* Hf3ZrCN2 (R3m), +3% uniaxial strain along [11-20]: DFT (PBEsol) density of electronic states g(E) within roughly 0.2 eV on either side of the Fermi level 0.427 states/eV per atom, strain energy 7.393 meV/atom, σ (uniaxial, tension positive) 7.920 GPa
* SnPb3S2Se2 (Pmm2), +1.5% uniaxial deformation along [100], cell otherwise fixed: DFT (PBEsol) strain energy 1.706 meV/atom, σ (uniaxial, tension positive) 1.389 GPa
* AlMo4W2Ti (R-3m), R-3m ordered phase, 50% dissimilar pairs: DFT (PBEsol) cell volume per atom 15.3 Å³ per atom
* Au2RbPSe4 (I222), (001) plane strained biaxially by +1.5%: PET-MAD-S 1.6 (machine-learned potential) cell volume per atom 29.8 Å³ per atom
* Ca2VO4 (Pbam), no spin: DFT-LDA (remark: doubtful: it includes the strain energy of another functional's geometry) energy relative to the ferromagnetically initialized configuration 172.7 meV per V atom
* SnGa2Te (I-42d), +3% uniaxial deformation along [100], cell otherwise fixed: DFT (PBEsol) strain energy 4.865 meV/atom, σ (uniaxial, tension positive) 1.855 GPa
* LaAuSbBi (Pmm2), -2% strain applied along the [001] axis: vdW-DF-C09 density of electronic states g(E) within roughly 0.2 eV on either side of the Fermi level 0.366 states/eV per atom
* NbCs2O3F (I4mm), cell parameters taken from Rb2NbO3F: LAK directional harmonic mean hole mass ⟨1/mh*⟩⁻¹ 1.669 m₀
* Hf3SSeTe4 (P3m1), at 4 GPa: DFT-LDA density of electronic states g(E) within roughly 0.2 eV on either side of the Fermi level 0.272 states/eV per atom
* In4Ga2P3As3 (P3m1): PET-OMAD-S (machine-learned potential) E_f -0.22 eV per atom
* Bi4CuAu4 (I-42m): rev-vdW-DF2 density of electronic states g(E) within roughly 0.2 eV on either side of the Fermi level 0.481 states/eV per atom
* PbCd4S3Se2 (C2/m): DFT (PBEsol) calculated band-gap energy 0.21 eV